Calculated properties

Within ωB97X-D3(BJ), gaseous MoCl5(SH)⁻ (doublet, anion of: pentachloro(sulfanyl)molybdenum) is found to have a shortest Mo-Cl distance (center to ligand) of 2.311 Å, a longest Mo-Cl distance (center to ligand) of 2.381 Å, a Mo-S distance of 2.311 Å, a smallest Cl-Mo-Cl angle of 86 degrees, a largest Cl-Mo-Cl angle of 174 degrees and a smallest Cl-Mo-S angle of 84 degrees. Within PBE0-D3(BJ), gaseous MoCl5(NEt2) is found to have a shortest Mo-Cl distance (centre to ligand) of 2.303 Å, a longest Mo-Cl distance (centre to ligand) of 2.316 Å, a Mo-N distance (centre to ligand) of 1.928 Å, an intrinsic atomic orbital charge on the central Mo of 1.32 e and a Bader charge on the central Mo of 2.33 e. gaseous MoCl4(OH) (name: tetrachloro(hydroxo)molybdenum) was studied in ωB97X-D3(BJ), where its shortest Mo-Cl distance (center to ligand) equals 2.221 Å, its longest Mo-Cl distance (center to ligand) equals 2.319 Å, its Mo-O distance equals 1.824 Å, its smallest Cl-Mo-Cl angle equals 90 degrees, its largest Cl-Mo-Cl angle equals 176 degrees and its smallest Cl-Mo-O angle equals 87 degrees. gaseous MoCl3(NCMe)⁻ (quintet, anion of: (acetonitrile)trichloromolybdenum) was studied in ωB97X-D3(BJ), where its shortest Mo-Cl distance (center to ligand) equals 2.392 Å, its longest Mo-Cl distance (center to ligand) equals 2.440 Å, its Mo-N distance equals 2.154 Å, its smallest Cl-Mo-Cl angle equals 95 degrees, its largest Cl-Mo-Cl angle equals 169 degrees and its smallest Cl-Mo-N angle equals 84 degrees.